Simulation summary

HSE06 gives CaCdMo2O8 [I-4] (remark: doubtful: it includes the strain energy of another functional's geometry) a formation energy per atom of -2.17 eV/atom.
PBEsol gives rubidium yttrium bismuth sulfide (Rb2YBiS4) [No. 10] a formation energy per atom of -1.36 eV/atom.
RPA@r²SCAN predicts that molybdenum indium aluminum carbide (Mo4InAlC2) [No. 187] has a formation energy per atom of -0.11 eV/atom.
SCAN gives HfCr2In intermetallic [No. 123] (remark: not the ground state) a formation energy per atom of 0.05 eV/atom.
r2SCAN gives indium aluminum antimonide (In5Al2Sb7) [No. 119] a formation energy per atom of -0.24 eV/atom.
Experimentally, Au3Cu (phase not stated) has a formation enthalpy of -16.1 kJ/mol (298 K). PBEsol gives Au3Cu intermetallic [No. 139] a formation energy per atom of -0.02 eV/atom.
PBEsol predicts that MnFe15 intermetallic [No. 221] has a formation energy per atom of 0.01 eV/atom.
MACE-MPA-0 (machine-learned potential) gives LiMgNiPb [F-43m] a formation energy per atom of -0.18 eV/atom.
LDA gives scandium bismuth telluride (Sc4Bi3Te) [No. 65] (remark: doubtful: it includes the strain energy of another functional's geometry) a formation energy per atom of -0.90 eV/atom.
Experiment gives NiAl (Pm-3m) a formation enthalpy of -121 kJ/mol. RPA@r²SCAN predicts that NiAl intermetallic [No. 166] has a formation energy per atom of -0.37 eV/atom.
rev-vdW-DF2 gives V2Sn3S2Se8 [No. 156] a formation energy per atom of -0.45 eV/atom.
MACE-MPA-0 (machine-learned potential) gives Ba2HgAsBi [Cmc21] a formation energy per atom of -0.81 eV/atom.
PBEsol predicts that La3RhIn3Sn2 intermetallic [No. 189] has a formation energy per atom of -0.74 eV/atom.
r2SCAN gives Zr3Ru2Cu intermetallic [No. 123] a formation energy per atom of -0.52 eV/atom.
PET-OMat-S (machine-learned potential) gives cobalt tungsten germanide (Co2WGe2) [No. 139] a formation energy per atom of 0.28 eV/atom.
SevenNet-l3i5 (machine-learned potential) predicts that Mg2Zr2NiPdIn2 [No. 115] has a formation energy per atom of -0.31 eV/atom.
r²SCAN+rVV10 gives 1T-TiSe2 [No. 164] a formation energy per atom of -1.31 eV/atom.
PBEsol predicts that Mo8Pd intermetallic [No. 139] has a formation energy per atom of 0.11 eV/atom.
SG4 gives barium calcium mercury phosphide (BaCaHgP2) [No. 36] a formation energy per atom of -0.89 eV/atom.
PET-MAD-S 1.6 (machine-learned potential) predicts that HgPb3S3Se [Pmmm] has a formation energy per atom of -0.52 eV/atom.
HSE06 predicts that strontium titanium bismuth oxide (Sr2TiBiO6) [No. 148] (remark: doubtful: it includes the strain energy of another functional's geometry) has a formation energy per atom of -2.47 eV/atom.
rev-vdW-DF2 gives YHfIr2 intermetallic [No. 123] a formation energy per atom of -0.92 eV/atom.
TM gives Sc4As3P [No. 221] a formation energy per atom of -1.46 eV/atom.
OFR2 predicts that barium tantalum phosphide (BaTaP2) [No. 166] has a formation energy per atom of -0.87 eV/atom.